DFT results

formula  symmetry  case  theory  remark  result
GaAl3As2Sb2  P3m1  (11-20) surface, 10.4 Å film  r2SCAN  -  electron affinity 3.87 eV
Ge2Si2C  Imm2  (100) surface, 5.4 Å film  SevenNet-l3i5 (machine-learned potential)  -  surface energy γ 0.77 J m-2
(0001)-oriented NiSn3 surface  P63/m  slab thickness = 7.9 Å  LDA  -  surface energy γ 0.71 J m-2
(001)-oriented AgNiO2 surface  C2/c  slab thickness = 5.0 Å  HSE06  -  maximum site-projected spin moment 0.960 Bohr magnetons
SrPt2Cd4  P42/mnm  Pd-on-Pt substitution (Pd(Pt)), substituted fraction x = 1/8  r2SCAN+rVV10  doubtful: it includes the strain energy of another functional's geometry  substitutional energy 0.20 eV
ZrS2  Fd-3m  -  PET-OMAD-S (machine-learned potential)  -  Voigt–Reuss–Hill shear modulus 27.79 GPa; isotropic Young's modulus in the Voigt–Reuss–Hill (VRH) scheme 68.58 GPa; elastic stiffness c11 69.49 GPa; elastic stiffness c12 29.71 GPa; elastic stiffness c44 34.77 GPa; ν (Hill average) 0.234
TiAgAl3  P3m1  -  PBEsol  -  near-Fermi-level density of states (DOS, window half-width ≈ 0.4 eV) 0.613 states/eV per atom
Pd6NiCu  C2/m  neutral vacancy on the Pd sublattice (V(Pd)) (next to 3 Cu, 1 Ni and 8 Pd), 32 atoms/cell  PBEsol  -  near-Fermi-level density of states (DOS, window half-width ≈ 0.4 eV) 1.436 states/eV per atom; spin polarization ratio near the Fermi energy -28.24 %; maximum site-projected spin moment 0.930 Bohr magnetons
ZnO  F-43m  Pd substituting for Zn, 1 in 16  r2SCAN+rVV10  -  total magnetization of the cell 2.031 Bohr magnetons; maximum site-projected spin moment 1.136 Bohr magnetons
Rh2Ni3  -  (0001) film, about 10 Å thick ({111} on the underlying cubic axes), with Pt for the outermost Ni  HSE06  -  E_vac − EF 5.77 eV
ordered PbS0.5Te0.5  -  2D sheet  r2SCAN  -  electron band mass 0.22 m0
Nb2Tl5S4Br9  C2/m  In-on-Tl substitution (In(Tl)) (6-fold site), substituted fraction x = 1/10  HSE06  -  substitutional energy 0.49 eV
PbSi2C3  P3m1  B-on-C substitution (B(C)) (site 4 of 6), B doping level: 5.56%  TASK  -  calculated largest gap near EF 0.809 eV; calculated highest occupied to lowest unoccupied eigenvalue gap 0.000 eV
(110)-oriented MnPdGa2 surface  P4/mmm  slab thickness = 3.9 Å  HSE06  doubtful: it includes the strain energy of another functional's geometry  surface energy γ 0.86 J m-2
CdGaAsS  R3m  (11-20) surface, 12.1 Å film  LDA  -  electron affinity 4.43 eV
LaCoIn5  P4/mmm  Sr-on-La substitution (Sr(La)), substituted fraction x = 1/4  r2SCAN+rVV10  -  near-Fermi-level density of states (DOS, window half-width ≈ 0.4 eV) 0.415 states/eV per atom